Computed values

compound  system  method  smallest-magnitude principal value of the ¹⁷O hyperfine tensor [MHz]  ¹⁷O principal hyperfine coupling constant (middle by magnitude) [MHz]  largest-magnitude principal value of the ¹⁷O hyperfine tensor [MHz]  core contribution to the ¹⁷O Fermi contact term [MHz]
monoclinic HfO$_2$  ($\mathrm{Nb_{Hf}}$ + $\mathrm{Si_{Hf}}$) complex, charge -1, spin 1, about C1 symmetry, nucleus: O with 1 Si at 1.86 Å, 2 Hf at 2.23 to 2.36 Å and 1 Nb at 2.24 Å, 2.24 Å from the atom with the most spin  HSE06  -1.12  1.79  -3.85  -0.49